Simulation summary

ZrCoGa<sub>2</sub>Al<sub>3</sub> (Cmmm), slab: large; r2SCAN (remark: −1.27 eV on another face); E<sub>ads</sub>(N) from r2SCAN: -1.82 eV
antiperovskite MnFe<sub>3</sub>N, (100) facet, slab: large; r2SCAN; E<sub>ads</sub>(N) from r2SCAN: -1.30 eV; E<sub>ads</sub>(O) from r2SCAN: -1.37 eV; r²SCAN adsorption energy difference ΔE_N* − ΔE_O*: 0.07 eV
HfNb<sub>3</sub>In<sub>10</sub> (Amm2), slab: large; r2SCAN (remark: −2.16 eV on another face); E<sub>ads</sub>(N) from r2SCAN: -1.19 eV
Ru<sub>2</sub>Ir<sub>3</sub>B<sub>3</sub> (P6<sub>3</sub>/mmc), (0001) facet, slab: large; r2SCAN; E<sub>ads</sub>(N) from r2SCAN: -1.30 eV; E<sub>ads</sub>(O) from r2SCAN: -0.08 eV; r²SCAN adsorption energy difference ΔE_N* − ΔE_O*: -1.22 eV
Co3Ir8Ge4 (P4/mmm), (103) surface, slab: large; r2SCAN; E<sub>ads</sub>(N) from r2SCAN: -0.12 eV; E<sub>ads</sub>(O) from r2SCAN: 0.06 eV; r²SCAN adsorption energy difference ΔE_N* − ΔE_O*: -0.18 eV
Na<sub>2</sub>Ca<sub>9</sub>Sn<sub>3</sub>O<sub>4</sub> (Cmmm), (010) facet; r2SCAN; E<sub>ads</sub>(N) from r2SCAN: 0.11 eV
full-Heusler Ru<sub>2</sub>MnSn, (110) facet; r2SCAN; E<sub>ads</sub>(N) from r2SCAN: -1.17 eV; E<sub>ads</sub>(O) from r2SCAN: -0.50 eV; r²SCAN adsorption energy difference ΔE_N* − ΔE_O*: -0.68 eV